Calculated properties

r2SCAN+rVV10 run on hydroxylated w-ZnO(0001) with a bridging OH coverage of 5.6 nm⁻², surface O atom (bonded to H and 2 Zn; accepting an H bond from O; 0.2 Å above the adsorbate-free surface's top heavy atom) beside intact adsorbed SiF4, adsorption density 0.92 nm⁻² (remark: the slab has an unscreened polarization field; a bond of the surface opens) finished: d_O-H = 0.96 angstrom, shortest O–Zn bond = 2.07 angstrom, longest O–Zn bond = 2.09 angstrom, hydrogen-bond distance to the H of the donor O–H group = 1.72 angstrom
GGA-PBEsol run on amorphous InGaZnO4 with a surface OH density of 6.9 nm⁻², band of the rock of SiH2 bonded to N and O (one mode per cell) at the reacting site before the step O-SiH2(NEt2)* + H2O → O-SiH2(OH)* + HNEt2 (earlier: SiH2(NEt2)2 binds at O-H and loses NEt2 as HNEt2), A_cell = 1.2 nm² (remark: such values missed their lab check in r2SCAN+rVV10; one small patch, and a learned potential made the glass) finished: harmonic vibrational frequency = 671 cm^-1
LAK on r2SCAN geometries run on amorphous In-Ga oxide (In:Ga = 1:5), Ga atom (bonded to 4 O; 3.34 Å from the defect) at an O vacancy (charge +2; the missing O was bonded to 1 In and 2 Ga; nearest metals In at 2.3 Å, Ga at 2.5 Å, Ga at 2.9 Å, Ga at 3.1 Å and Ga at 3.3 Å) (remark: such values missed their lab check; a learned potential made the glass; includes a lasting rearrangement of the glass) finished: NQCC C_Q for Ga-71 = -15.9 MHz
harmonic transition-state theory on RPBE//rev-vdW-DF2 run on dissociation of adsorbed HI into adsorbed H and I on Ru(0001) with 2.0 preadsorbed CH2CHCHCH2 per nm², lateral cell area: 1.02 nm² finished: log₁₀ of the forward rate constant k_f (s⁻¹) at 200 °C = 9.9, log₁₀ of the forward rate constant k_f (s⁻¹) at 300 °C = 10.4, log₁₀ of the forward rate constant k_f (s⁻¹) at 400 °C = 10.8, 300 °C reverse rate constant per site at unit coverages, log10(k/s⁻¹) = -9.4
HSE06 ΔSCF on r2SCAN geometries run on zinc-blende gallium monoarsenide (F-43m, no. 216), defect pair of Mg substituting for Ga and a vacant As site, charge -2, atom: Ga with 3 As at 2.51 to 2.63 Å and 1 Mg at 2.89 Å, 2.0 Å from the defect (remark: such values missed their lab check, which had only other elements; one k-point can split like atoms by about 0.3 eV) finished: E_B(Ga 2p) − E_B(Ga 2p, perfect crystal) = -1.15 eV
HSE06 hybrid DFT run on anatase TiO2 (I41/amd), Zr on Ti's site finished: nearest-neighbour Zr–O distance, charge state 0 = 2.03 angstrom, Δr(Zr) from the lattice site, q = 0 = 0.00 angstrom
r2SCAN+rVV10 run on fluorinated m-ZrO2(-111) with F density 18.0 nm⁻², etch step HCl(g) → Cl (on 1 Zr) + H (on 1 O), with the surface's Zr-F, Zr-F and Zr-F formed, and F-Zr, Zr-F and Zr-F parted (HCl splitting its H-Cl bond, starting over Zr and O), 1.33 nm² slab model (remark: the saddle covers only a later part of the step; the surface is metastable, as it has a lower form) finished: Δμ_⊥ per cell (initial surface → TS, outward positive) = -0.18 e Å
rev-vdW-DF2 run on dissociation of adsorbed ZrF3 into ZrF2* and F* on Al-terminated ZrAl3(110) (D0₂₃ structure) (remark: this method puts whole depositions too far uphill) finished: reaction energy for separately adsorbed reactants and products = -0.03 eV
r2SCAN with HSE06 band edges run on zircon-type hafnium(IV) silicate, Cd substituting for Si, at the chemical-potential limit giving the lowest formation energy, Δμ(Cd) = -1.51 eV, Δμ(Si) = -7.1 eV (elemental references) (remark: not converged with the cell's size; an unsure finite-size correction; not checked against measurements) finished: defect formation energy at the valence band maximum (q = -4) = 23.24 eV
r2SCAN-D4/SMD//B3LYP-D4 with 12 explicit outer waters run on [Fe(H2O)6]³⁺(aq) + C6H6NO6³⁻(aq) ⇌ [Fe(C6H6NO6)(H2O)2](aq) + 4 H2O, ligand, in any protonation state: nitrilotriacetate (remark: the same calculation in ωB97M-V/SMD missed its lab check; the method's mean absolute error on like measurements is 2.9 log units) finished: log10 of the association constant at 25 °C = 26.5
rev-vdW-DF2 on r2SCAN+rVV10 geometries run on SiN:H (Si-rich, amorphous, H content 13 at.%, model Si52N56H16), reaction Si-N + HCl → Si-Cl + H-N of one molecule with one Si-N bond, local geometry of one bond chosen for a low-lying saddle point: length 1.76 Å, target Si attached to 3 N and 1 Si, departing N attached to 3 Si at 106° and 117° relative to the bond (remark: the same calculation in r2SCAN+rVV10 missed its lab check on reaction energies; the glass is a bond-switching model; the attacked bond doesn't fully break) finished: overall reaction energy from the free gas molecule and guest-free glass to the product (negative if downhill) = -0.29 eV
rev-vdW-DF2 run on β-Si3N4(10-10) covered with NH2 (4.5 nm⁻²) and NH (4.5 nm⁻²), band of the rock of CH3 bonded to Si (mixed with the antisymmetric Si-C stretch of CH3 bonded to Si; motion of the slab's own bonds; the 3rd highest in wavenumber of 3 such; 2 modes per cell) at the reacting site after the step N-H* + SiMe3(NMe2) → N-SiMe3* + HNMe2, A_cell = 1.3 nm² (remark: not checked against measurements; the product may have lower forms; less sure, as it couples to atoms that were held) finished: surface-normal component of the infrared intensity per cell = 2.7 km/mol
HSE06 hybrid DFT run on alpha-aluminium oxide (R-3c, no. 167), defect pair of Si substituting for Al and Zr substituting for Al, charge -1, spin 1/2, about C1 symmetry, nucleus: Zr with 6 O at 2.10 to 2.23 Å, part of the defect and with the most spin (remark: not checked against measurements; this charge is never the stable one) finished: e²qQ/h (⁹¹Zr) = 28.9 MHz, asymmetry parameter η = 0.65
r2SCAN+rVV10//rev-vdW-DF2 run on breakdown of Ti(C6H6)2(NH3) already adsorbed on N/Ti-terminated TiN(100) into Ti(C6H6)(NH3)* and C6H6* (remark: this method puts whole depositions too far uphill) finished: reaction energy for separately adsorbed reactants and products = -0.81 eV
LAK on r2SCAN geometries run on amorphous In-Ga-Zn oxide (In:Ga:Zn = 5:1:3), O atom (bonded to 3 In and 1 Ga; 3.96 Å from the defect) at an O vacancy with one H 2.5 Å away (charge -1; as H on metal; the missing O was bonded to 3 In and 1 Zn; the metals nearest to the vacant site are In at 1.6 Å, In at 1.8 Å, Zn at 2.7 Å, In at 2.7 Å and In at 3.3 Å) (remark: such values missed their lab check; a learned potential made the glass; metals trap two of the electrons, and in HSE06 such forms are almost never as stable as charge +1) finished: electric quadrupole coupling constant C_Q of the O-17 nucleus = -2.67 MHz
PBEsol + non-self-consistent spin-orbit coupling on rescaled r2SCAN geometries run on tantalum monophosphide (I4_1md, no. 109), free-standing (001) nanofilm (thickness 1.14 nm), 8 atomic planes, different top and bottom terminations (top: Ta), ordered array of 9 H adatoms per nm² on the upper surface, at 300 K, current flow in the better-conducting in-plane ⟨100⟩ direction (remark: not checked against measurements; for the clean film: functionals differ widely on its moments) finished: ballistic conductance normalised by that of the bare film for the same transport direction = 0.698
GGA-PBEsol run on Co segregated to the coincidence interface between Ir(111) and N-terminated wurtzite AlN(000-1), A = 0.77 nm² per solute, coincidence lattice of 4:3 surface meshes, azimuthal rotation 30°, AlN strained by 1% and 1% (remark: the same calculation in r2SCAN missed its lab check; an idealized interface, with no sites tried inside the AlN; the fracture surfaces are metastable) finished: effect of solute on work of separation, per solute atom, Rice-Wang (positive = cohesion-enhancing, negative = embrittling), Ir-side fracture surface carrying the solute = -1.48 eV
HSE06 hybrid DFT run on beta-gallia, defect pair of Si substituting for Ga and Zn substituting for Ga, most favourable atomic arrangement for each defect charge (remark: the supercell may bias an open shell's anisotropy; not checked against measurements) finished: change in defect formation energy at -1.5% volumetric strain under hydrostatic deformation, charge state +1, Fermi level at the VBM = -10 meV, change in defect formation energy at +1.5% volumetric strain under hydrostatic deformation, charge state +1, Fermi level at the VBM = 6 meV, strain-induced shift in formation energy under -2% in-plane biaxial strain on (001), q = +1, E_F = E_VBM = 65 meV, strain-induced shift in formation energy under +2% in-plane biaxial strain on (001), q = +1, E_F = E_VBM = -10 meV, ΔE^f (q = +1, E_F = E_v, σ ∥ [100], ε = -1%) = 37 meV, ΔE^f (q = +1, E_F = E_v, σ ∥ [100], ε = +1%) = -38 meV
PBE0-D3(BJ)/SMD//B3LYP-D4 run on cleavage of the Si–N bond by aqueous H2F3⁻ in the Si(CH3)(NH2)2-NHSiH3 cluster model of SiCN, 3 extra explicit H2O, [etchant] = 1 M, associative pathway (remark: this method missed its lab check; in ωB97M-V/SMD it lies below a neighboring minimum, so is no barrier from that side) finished: fourth transition-state free energy with respect to infinitely separated reactants (hydrogen transfer, 25 °C) = -23.9 kJ/mol
PBE0-D4//rev-vdW-DF2 run on solid V(C10H21O)3O (C10H21O has SMILES CC(C)(C)C(C)([O-])C(C)(C)C), molecular crystal, C2/c, Z = 4 (primitive cell), ordered model of the disordered structure (remark: the same calculation in rev-vdW-DF2 missed its lab check on differences between like compounds) finished: magnitude of the static lattice energy (vibrations neglected) = 124.0 kJ/mol, latent heat of sublimation at 298 K, estimated by subtracting 2RT from the static energy = 119.0 kJ/mol, DFT-D4 dispersion term in the electronic sublimation energy = 157.2 kJ/mol
binary-encounter-Bethe (BEB) theory on G0W0 levels//ωB97X-D3(BJ) run on gaseous Hf(OMe), name: methoxohafnium (remark: not checked against measurements) finished: rate coefficient for ionization by electron impact (Maxwell–Boltzmann distribution, k_BT_e = 2 eV) = 2.9e-15 m³/s, rate coefficient for ionization by electron impact (Maxwell–Boltzmann distribution, k_BT_e = 3 eV) = 1.1e-14 m³/s, rate coefficient for ionization by electron impact (Maxwell–Boltzmann distribution, k_BT_e = 5 eV) = 4e-14 m³/s, rate coefficient for ionization by electron impact (Maxwell–Boltzmann distribution, k_BT_e = 10 eV) = 1.3e-13 m³/s
r2SCAN ΔSCF on r2SCAN+rVV10 geometries run on AlN(0001) surface with three F atoms per four surface Al atoms, surface Al atom (bonded to F and 3 N; 1.7 Å below the adsorbate-free surface's top heavy atom) beside intact adsorbed HNMe2, adsorption density 1.00 nm⁻² (remark: its lab check passed, but had no case like this; the slab has an unscreened polarization field; the slab's own field lowers the top's lines by roughly 0.55 eV against the substrate's; its calibration, in a metal, may not carry over; a bond of the surface opens) finished: Al 2p3/2 core-level binding energy (CLBE, from the surface's pre-adsorption vacuum level, aligned to one measured peak) = 79.77 eV
r2SCAN+rVV10 run on surface-hydroxylated m-HfO2(001) (7.6 OH_br/nm²), O atom (bonded to H and C; accepting an H bond from O, donating an H bond to O) of intact adsorbed hexafluoroacetylacetone (enol), adsorption density 0.95 nm⁻² (remark: at best metastable, as a reacted form is lower) finished: d_O-H = 0.97 angstrom, d_O-C = 1.41 angstrom, hydrogen-bond distance to the H of the donor O–H group = 1.92 angstrom, hydrogen-bond distance from the donated H to the O acceptor = 2.14 angstrom, z coordinate relative to the highest non-hydrogen atom of the slab without adsorbate = 1.7 angstrom
r2SCAN+rVV10//rev-vdW-DF2 run on the reaction Al(hfac)I2* → AlI2* + hfac* on Al/Cu-terminated η2-CuAl(001) (axes b < c < a), hfac: hexafluoroacetylacetonate (remark: the same calculation in rev-vdW-DF2 missed its lab check; DFT didn't follow the whole path) finished: intrinsic activation energy of the surface step, from the adsorbed reactant = 0.88 eV, E_TS relative to the gas-phase reactant = -2.31 eV
r2SCAN+rVV10 run on (Al, Nb) co-doped BaZrO3 perovskite (1 Al and 1 Nb on Zr sites per 8 f.u.), lowest arrangement found, stress-free, space group Pm-3m (remark: not checked against measurements) finished: effective coordination number of Zr = 6, maximum deviation of zirconium from its ideal crystallographic position = 0.00 angstrom, mean aluminum–ligand distance = 2.007 angstrom, smallest nearest-neighbor distance around Al = 2.007 angstrom, effective coordination number of Al = 6, maximum deviation of aluminum from its ideal crystallographic position = 0.00 angstrom
RPBE//rev-vdW-DF2 run on adsorbed CHOH on Rh(211) with preadsorbed Cl at 5.6 atoms/nm², lateral cell area: 1.07 nm² (remark: the same calculation in rev-vdW-DF2 missed its lab check on clean surfaces) finished: formation energy E_f with respect to gaseous CH4, H2O and H2 = 2.06 eV
G0W0@ωB97X-D3(BJ)//ωB97X-D3(BJ) run on gaseous InCl2(NC4H8), name: dichloro(pyrrolidino)indium (remark: not checked against measurements) finished: electron binding energy of occupied level 8, numbered downward from the highest with degenerate levels taken together = 12.6 eV, electron binding energy of occupied level 9, numbered downward from the highest with degenerate levels taken together = 12.7 eV, electron binding energy of occupied level 10, numbered downward from the highest with degenerate levels taken together = 13.5 eV, electron binding energy of occupied level 11, numbered downward from the highest with degenerate levels taken together = 14.1 eV, electron binding energy of occupied level 12, numbered downward from the highest with degenerate levels taken together = 14.7 eV, electron binding energy of occupied level 13, numbered downward from the highest with degenerate levels taken together = 15.2 eV
RPBE//rev-vdW-DF2 run on HN(CH3)2_ads → N(CH3)2_ads + H_ads on aluminum-terminated NiAl(100) finished: intrinsic activation energy of the surface step, from the adsorbed reactant = 0.85 eV, E_TS relative to the gas-phase reactant = 0.14 eV
RPBE//r2SCAN+rVV10 run on Ta(110) with 4.9 Cl per nm² on its terrace, etch step *TaOCl2 + *Cl → TaOCl3(g) (the Ta is an adatom, and takes Cl from the terrace), 1.23 nm² cell (remark: not checked against measurements) finished: energy of reaction with the products at infinite separation = 1.97 eV, ΔE_rxn before desorption of the products = 0.42 eV, energy of the desorbed gaseous product relative to its adsorbed state = 1.55 eV
HSE06 hybrid DFT run on H interstitial defect in amorphous SnO2, E_F at the CBM, referenced to ½H2 (remark: a learned potential made the glass; not checked against measurements) finished: standard deviation of the formation energy over sites, charge state +1 = 0.29 eV, site-to-site spread (1σ) in the formation energy of the -1 state with only the hydride counted for the -1 state = 0.58 eV
ωB97M-V//ωB97X-D3(BJ) run on gas-phase TaH3Cl2···AlH3 adduct formed prior to ligand exchange to TaH4Cl and AlH2Cl, spin-zero state (remark: not checked against measurements) finished: H − H(separated reactants) at 298 K = -142.1 kJ/mol
rev-vdW-DF2//r2SCAN+rVV10 run on step-and-terrace 4H-SiC(000-1) surface, H-covered, with a step height of one bilayer, reaction H(g) + H* → H2(g) (abstraction by a radical) at a surface Si atom at a step's edge, lateral cell area of 2.62 nm² (remark: not checked against measurements) finished: pre-desorption reaction energy, from separated reactants to adsorbed products = -0.97 eV, energy needed to release the adsorbed product into the gas phase = 0.07 eV